r2SCAN run on F-43m ZnSe host with bromine incorporated at 3.12% of the selenium lattice positions (6.9×10²⁰ cm⁻³), periodically repeated neutral dopants, lattice constants fixed at the undoped r2SCAN values, no SOC (remark: not checked against measurements) finished: doped-to-undoped band velocity ratio at the Fermi surface, corrected for supercell band folding = 0.99, band-unfolding weight on the Fermi surface = 97 %, Br band character at EF = 1.9 %, band weight on replaced host atom (undoped, at FS) = 1.7 %
LAK on r²SCAN geometries run on GaP (F-43m) with Cd on 1.56% of the Ga sites (3.9×10²⁰ cm⁻³), periodic array of neutral dopants, at the undoped r2SCAN lattice, no spin-orbit coupling (remark: not checked against measurements) finished: doped-to-undoped band velocity ratio at the Fermi surface, corrected for supercell band folding = 0.90, band-unfolding weight on the Fermi surface = 79 %, Cd band character at EF = 4.2 %, band weight on replaced host atom (undoped, at FS) = 0.4 %
r2SCAN run on ZnO (space group P63mc) doped with 2.6×10²¹ cm⁻³ Ge (6.25% of the Zn sublattice), periodic array of neutral dopants, undoped r2SCAN lattice, site symmetry m, no SOC (remark: not checked against measurements) finished: ratio of doped to pristine conduction band velocity where EF would lie with one electron per dopant, corrected for the array's zone folding = 0.87, retained spectral weight (unfolded conduction band, at the level for 1 electron/dopant) = 67 %, Ge character of the conduction band at the Fermi level corresponding to one electron per dopant = 5.8 %, projected weight of the undoped conduction band on the atom to be replaced, at the level one electron per dopant would reach = 2.6 %
LAK on r²SCAN+rVV10 geometries run on γ-InSe in space group R3m with P on 6.25% of its Se sites, N(P) = 1.1×10²¹ cm⁻³, bulk, neutral dopants in a periodic supercell, site with 3 In neighbors below the layer midplane (along z), pristine r2SCAN+rVV10 lattice constants, 3m site symmetry, SOC neglected (remark: not checked against measurements; another form is close in energy, and other methods may prefer it; the mass is rough, as the band is strongly mixed) finished: doped-to-undoped band velocity ratio at the Fermi surface, corrected for supercell band folding = 0.97